a-InGaZnO₄ (cooling rate 3 K/ps), O atom (bonded to 2 Ga and 1 Zn; 3.94 Å from the defect) at an O vacancy holding two H (charge 0; as two H on metals; the missing O was bonded to 2 In and 1 Zn; nearest metals In at 2.0 Å, In at 2.1 Å, Zn at 2.2 Å, Ga at 2.9 Å and Zn at 3.3 Å)
functional: r2SCAN meta-GGA
remark: such values missed their lab check; a learned potential made the glass; the sign means little, as η is near 1
quadrupole coupling C_Q of ¹⁷O: -4.69 MHz
field-gradient asymmetry η: 0.94